First-principles data

Q: What does hybrid DFT (HSE06) give for the neutral Mg(Rh) defect in Mg2RhIn3 (Pmma) (relative to the pure elements, supercell of 24 atoms) (remark: doubtful: it includes the strain energy of another functional's geometry)?
A: The defect formation energy is 2.6 eV.

Task: estimate the DFT-PBEsol result for Ti4AlSiC2 (P-6m2).
Answer: softest optical mode frequency at q = 0 (negative if unstable) 109.7 cm^-1